First-principles data

1. Nb$_{3}$Mn$_{8}$Zn (space group No. 156): HISS (remark: doubtful: the average over energy may be far from the value at the Fermi level itself, and can even change the other way) density of states within about 0.4 eV of the Fermi energy 0.535 states/eV per atom
2. Sr$_{2}$Mg$_{2}$SiGa (space group No. 11): vdW-DF-cx density of states within about 0.4 eV of the Fermi energy 0.405 states/eV per atom
3. Cr4BC (space group P4/mbm): r2SCAN+rVV10 density of states within about 0.4 eV of the Fermi energy 0.770 states/eV per atom
4. NbMoSe$_{4}$ (space group No. 59): r²SCAN density of states within about 0.4 eV of the Fermi energy 0.511 states/eV per atom
5. Mg$_{4}$NiRhPd$_{2}$Sb$_{4}$ (space group No. 23): HSE06 density of states within about 0.4 eV of the Fermi energy 0.369 states/eV per atom
6. AgCu$_{8}$In$_{3}$ (space group No. 160): PBEsol density of states within about 0.4 eV of the Fermi energy 0.369 states/eV per atom
7. NbMo3SSe7 (space group P3m1): r2SCAN+rVV10 density of states within about 0.4 eV of the Fermi energy 0.218 states/eV per atom
8. neptunium disilicide (space group No. 15): LDA density of states within about 0.4 eV of the Fermi energy 1.925 states/eV per atom
9. PdSiP$_{2}$ (space group No. 46): r²SCAN density of states within about 0.4 eV of the Fermi energy 0.348 states/eV per atom
10. V$_{4}$Pd$_{5}$Pt$_{3}$ (space group No. 5), (001) biaxial strain, ε = +3%: PBEsol density of states within about 0.4 eV of the Fermi energy 0.839 states/eV per atom, strain energy per atom 21.84 meV atom⁻¹, mean in-plane stress σ$_{∥}$ (positive = tensile) 7.831 GPa
11. Sc$_{6}$Zr$_{3}$SO$_{2}$ (space group No. 12), [001]–[010] shear strain: +2.25%: AM05 density of states within about 0.4 eV of the Fermi energy 0.969 states/eV per atom
12. NbW$_{2}$Mo$_{8}$ (space group No. 12), -2.4% (010) biaxial strain, out-of-plane dimension fixed: PBEsol density of states within about 0.4 eV of the Fermi energy 0.535 states/eV per atom, strain energy per atom 39.22 meV atom⁻¹, mean in-plane stress σ$_{∥}$ (positive = tensile) -17.76 GPa
13. TiFeN (space group No. 129), up-up-down-down spin configuration: MS1 density of states within about 0.4 eV of the Fermi energy 0.619 states/eV per atom, largest atomic spin magnetic moment 2.082 μ_B, total energy with respect to the ferromagnetically initialised state 142.7 meV per Fe atom
14. Mn$_{3}$P (space group No. 82), -0.8% strain applied along the [001] axis: r²SCAN density of states within about 0.4 eV of the Fermi energy 0.578 states/eV per atom, spin polarisation of the electronic states near the Fermi level -18.82 %, largest atomic spin magnetic moment 3.416 μ_B
15. Ru$_{2}$Co$_{3}$Ni (space group No. 6), at 1.5 gigapascals: r²SCAN density of states within about 0.4 eV of the Fermi energy 1.027 states/eV per atom, spin polarisation of the electronic states near the Fermi level -27.08 %, largest atomic spin magnetic moment 1.929 μ_B
16. Sc$_{2}$GeTe (space group No. 194): SCAN density of states within about 0.4 eV of the Fermi energy 0.218 states/eV per atom
17. In$_{4}$HgSe$_{3}$ (space group No. 13): SG4 density of states within about 0.4 eV of the Fermi energy 0.318 states/eV per atom
18. Pt$_{2}$Pd$_{8}$MgInGe$_{2}$ (space group No. 139): MS-B86bl density of states within about 0.4 eV of the Fermi energy 0.661 states/eV per atom
19. TaPd$_{4}$Au$_{3}$ (space group No. 139): PBEsol density of states within about 0.4 eV of the Fermi energy 0.474 states/eV per atom
20. Ta$_{2}$TiMo$_{9}$ (space group No. 71), lattice parameters set to Hf$_{2}$TiMo$_{9}$ values: HSEsol density of states within about 0.4 eV of the Fermi energy 0.441 states/eV per atom
21. Fe$_{3}$MnPtNi$_{7}$ (space group No. 47): HSE06 density of states within about 0.4 eV of the Fermi energy 0.217 states/eV per atom, spin polarisation of the electronic states near the Fermi level -12.47 %, largest atomic spin magnetic moment 4.114 μ_B
22. La (space group I4/mmm): r²SCAN density of states within about 0.4 eV of the Fermi energy 1.605 states/eV per atom, highest phonon frequency at q = 0 for the cell used in the calculation 80.16 cm-1
23. Ti6Al3C2N (space group P6322): MGGAC density of states within about 0.4 eV of the Fermi energy 0.382 states/eV per atom
24. Fe7Co3PdNi3 (space group P4mm): r2SCAN-L density of states within about 0.4 eV of the Fermi energy 0.806 states/eV per atom, spin polarisation of the electronic states near the Fermi level -62.71 %, largest atomic spin magnetic moment 2.831 μ_B
25. HfSnSe2Te2 (space group Pm): SCAN density of states within about 0.4 eV of the Fermi energy 0.275 states/eV per atom
26. TaNb$_{2}$WC$_{4}$ (space group No. 166), R$\bar{3}$m ordering, 20% unlike pairs: r²SCAN density of states within about 0.4 eV of the Fermi energy 0.363 states/eV per atom, total energy minus that of the R3m configuration in which 20% of pairs are unlike 2.434 meV atom⁻¹
27. TaVIr$_{10}$ (space group No. 44), (001) biaxial strain, ε = +3.6%: MVS density of states within about 0.4 eV of the Fermi energy 0.882 states/eV per atom
28. ordered Ta$_{0.25}$Nb$_{0.75}$Au$_{2}$ (space group No. 71): LDA density of states within about 0.4 eV of the Fermi energy 0.364 states/eV per atom
29. G-phase MnAl$_{12}$: r2SCAN+rVV10 density of states within about 0.4 eV of the Fermi energy 0.264 states/eV per atom
30. Pt2NiAl3 (space group P-4m2): TM density of states within about 0.4 eV of the Fermi energy 0.514 states/eV per atom
31. Cu$_{3}$ZnAl$_{2}$ (space group No. 74), (001) biaxial strain, ε = -1.2%: WC density of states within about 0.4 eV of the Fermi energy 0.180 states/eV per atom
32. Ga$_{2}$Al$_{4}$N$_{3}$As$_{3}$ (space group No. 8): PBEsol density of states within about 0.4 eV of the Fermi energy 0.123 states/eV per atom